| Formula | Symmetry | Case | Method | Result | measured |
|---|---|---|---|---|---|
| MnP<sub>2</sub>O<sub>6</sub> | No. 162 | - | PBEsol | lattice constant a 4.512 Å; lattice constant c 4.674 Å; density 4.290 g/cm³; mean distance to the nearest neighbour 1.762 Å; mean distance from P to its 6 nearest neighbours 1.709 Å | MnP2O6 (amorphous): density = 2.92 g/cm³ (melt-quenched glass) |
| Ru<sub>3</sub>Co<sub>4</sub> | No. 12 | - | LDA | lattice constant a 8.279 Å; lattice constant b 2.536 Å; lattice constant c 7.511 Å; density 11.40 g/cm³; mean distance to the nearest neighbour 2.447 Å; β of the conventional cell 95.37 ° | - |
| ordered CdS<sub>0.75</sub>Se<sub>0.25</sub> | No. 38 | As dopant on a Se site, 1 of 4 replaced | PBE | lattice constant a 4.207 Å; lattice constant b 8.461 Å; lattice constant c 12.13 Å; mean distance from the doped site to its 4 nearest neighbours 2.624 Å; change in volume per atom -0.037 % | - |
| SnSi<sub>6</sub>C<sub>7</sub> | No. 160 | Ga dopant on a Si site (site 5 of 6), 5.56% Ga substitution | PBEsol | lattice constant a 3.152 Å; lattice constant c 54.60 Å; mean distance from the doped site to its 4 nearest neighbours 2.005 Å; change in volume per atom 0.764 % | - |